The (110) surface of In2GeTe (space group I-42d) (4.5 Å film) was studied in HSE06, where its surface energy γ equals 0.3 J/m2.

Within r2SCAN+SOC, the (010) surface of ordered In0.6Al0.4P0.8As0.2 (space group Imm2, No. 44) (film thickness 8.1 Å) (remark: doubtful: it includes the strain energy of another functional's geometry) is found to have a surface energy γ of 0.8 J/m2.